Within DFT-r2SCAN, Ba2Ag2TeSF2 (space group P4mm) is found to have an electron Fröhlich coupling constant of 1.78, a polaron binding energy for electrons of 48 meV, an electron polaron mass of 0.50 mₑ and a mean polar LO phonon energy of 26 meV. Within DFT-r2SCAN, monoclinic RbSm(CO3)2 (space group C2/c) is found to have an electron Fröhlich coupling constant of 4.84, a polaron binding energy for electrons of 248 meV, an electron polaron mass of 4.7 mₑ, a Fröhlich α (holes) of 10.2 and a mean polar LO phonon energy of 48 meV.